amorphous HfO₂ with 6.7 OH per nm² after the reaction O-H* + Ru(C₆H₆)(chd) → O-Ru(C₆H₆)(chd·H)*, H2 adsorbed, lateral cell area: 1.19 nm²
functional: transition-state theory on rev-vdW-DF2//r²SCAN+rVV10
remark: not checked against measurements; one patch of a glass that a learned potential made
Arrhenius activation energy of molecular desorption at 250 °C: 0.04 eV
150 °C rate constant for desorption as the intact molecule, as log10(k/s⁻¹): 12.3
250 °C rate constant for desorption as the intact molecule, as log10(k/s⁻¹): 12.4
350 °C rate constant for desorption as the intact molecule, as log10(k/s⁻¹): 12.5
450 °C rate constant for desorption as the intact molecule, as log10(k/s⁻¹): 12.5

amorphous SiO₂ film surface with an areal OH density of 4.1/nm², tricarbonyl(trimethylenemethane)ruthenium adsorbed on a full inhibitor layer of benzoic acid (bound by PhCOOH + OH* → C7H5O2* + H2O; 3.4 per nm²), less one molecule per cell,, lateral cell area: 1.45 nm²
functional: transition-state theory on HSE06-D3(BJ)//r²SCAN+rVV10
remark: not checked against measurements; one patch of a glass that a learned potential made; the slab has a lower form; with estimated vibrations
Arrhenius activation energy of molecular desorption at 250 °C: 0.76 eV
150 °C rate constant for desorption as the intact molecule, as log10(k/s⁻¹): 8.5
250 °C rate constant for desorption as the intact molecule, as log10(k/s⁻¹): 10.2
350 °C rate constant for desorption as the intact molecule, as log10(k/s⁻¹): 11.4

TiN (100), bare, ZrCl4 adsorbed on a full inhibitor layer of aniline (bound by aniline → C6H6N* + ½ H2; 4.5 per nm²), less one molecule per cell,, lateral cell area: 1.78 nm²
functional: transition-state theory on optB88-vdW//r²SCAN+rVV10
remark: not checked against measurements; its electronic state is in doubt; with estimated vibrations
Arrhenius activation energy of molecular desorption at 250 °C: 1.39 eV
150 °C rate constant for desorption as the intact molecule, as log10(k/s⁻¹): 1.7
250 °C rate constant for desorption as the intact molecule, as log10(k/s⁻¹): 4.9
350 °C rate constant for desorption as the intact molecule, as log10(k/s⁻¹): 7.0